Computed values

r2SCAN+rVV10 predicts that (COS)2(CO2)9 (space group Pc) has a density of 1.74 g/cm³, an energy above competing phases of 35 meV/atom and a cohesive energy of 5.71 eV/atom. PET-MAD predicts that the (101) surface of V2AsSe (space group P21/m) has an adsorption energy of whole CO by a learned potential, which relaxed the structures of -2.06 eV. r²SCAN gives Cs₁₆Rb₈La₈H₄OF₄₂(021) (space group P1) a surface energy of 0.25 J/m2. r2SCAN+rVV10 predicts that SrHgTe2 (space group P3m1) has a density of 6.14 g/cm³, an energy above competing phases of 148 meV/atom and a cohesive energy of 2.88 eV/atom. r²SCAN predicts that Ag₂PbO₂ (space group C2/c) has a binding energy of a hydrogen-like donor of 62.2 meV, an orbital radius of a hydrogen-like donor of 10.0 Å and a static permittivity that screens a point charge of 11.7. r2SCAN+rVV10 gives Y₂OsI₂ (space group R3̄m) a formation energy of -0.77 eV/atom. r²SCAN predicts that Li₃Cu(SO₄)₂·2H₂O (space group P1) has a depth of the self-trapped hole's level of 3.57 eV and a hole self-trapping energy of 1.77 eV. G0W0 from r2SCAN gives hexagonal Y2O2S (space group P-3m1) an excess of the least direct gap over the band gap by G0W0 from r2SCAN of 0.10 eV. r²SCAN predicts that Sr₄La₅In₅Ta₂O₂₄(010) (space group P1̄) (remark: may be polar) has a surface energy of 1.33 J/m2. r²SCAN gives the (001) surface of Sr3Ge2 (space group P4/mbm) a surface energy of 0.60 J/m2. r²SCAN predicts that TaW3B4 (space group Pmm2) has a density of 15.26 g/cm³, an energy above competing phases of 11 meV/atom, a cohesive energy of 7.58 eV/atom and a states at Fermi level of 0.31 per eV per atom. r2SCAN+rVV10 predicts that GdMg7Hg24SbTe31 (space group R3m) has a formation energy of -0.37 eV/atom. r²SCAN predicts that Cu₂C₃Se₂ (space group P3̄m1) has a net magnetic moment of 0.00 μB/atom. HSE06 predicts that Sc5AsS6 (space group P1) has a computed band gap of 1.28 eV. r²SCAN gives NaGdGe₂₈Te₆Se₂₄ (space group Pm) (remark: the magnetic order is undecided) a largest atomic moment of 6.99 μB, a magnetisation of 0.05 T and a lead of parallel spins over the best other order of 0.0 meV per magnetic atom. r²SCAN gives RbSmS2 (space group R-3m) a formation energy of -2.14 eV/atom. r2SCAN+rVV10 predicts that Bi₂O₂(SO₃) (space group P1) has a shear modulus of 36 GPa and a Young's modulus of 89 GPa. GGA-PBEsol predicts that ZrSb₂(110) (space group I4/mcm) has a surface energy of 1.08 J/m2. r2SCANh predicts that CuZn₆Be₆InS₁₄ (space group R3) has a net magnetic moment of 0.00 μB/atom. r²SCAN predicts that HfTaC (space group P3m1) (remark: the magnetic order is undecided) has a largest atomic moment of 0.06 μB, a magnetisation of 0.09 T and a size of the spin polarisation at Fermi level of 26 %. HSE06 gives Rb₃₁Ga(BF₄)₂Br₂₄Cl₆ (space group R3m) a computed band gap of 4.92 eV. r2SCAN+rVV10 predicts that Ru₂HfSi (space group Fm3̄m) has a density of 11.78 g/cm³, an energy above competing phases of -88 meV/atom and a cohesive energy of 7.08 eV/atom. r2SCAN+rVV10 predicts that Yb₃SiO (space group Pnma) has a density of 9.49 g/cm³, an energy above competing phases of -15 meV/atom, a cohesive energy of 4.57 eV/atom and a states at Fermi level of 0.38 per eV per atom. r2SCAN+D4 gives Th₂N₃H₂(0001) (space group R3̄m) a surface energy of 0.20 J/m2. r²SCAN predicts that Pt₂Zn (space group Pnma) has a bulk modulus of 218 GPa. r2SCAN+U predicts that Gd3Cu2Al3O12 (space group Ia-3d) (remark: the magnetic order is undecided) has a net magnetic moment of 0.00 μB/atom. r²SCAN predicts that Al₃GeSe₂(0001) (space group P31m) has a surface energy of 0.03 J/m2. r²SCAN gives LaIr (space group I41md) a formation energy of -0.44 eV/atom. r²SCAN predicts that Ti4NbN5 (space group C2/m) has a formation energy of -1.78 eV/atom. r²SCAN gives Mg3Pt3Au2B (space group Pmc21) a computed band gap of 0.00 eV. HSE06 gives GdPaSn₂V₈O₂₈ (space group P1̄) a computed band gap of 4.20 eV. r²SCAN gives Gd₃AlO₆ (space group Cmc2₁) a volume of 13.6 Å³/atom.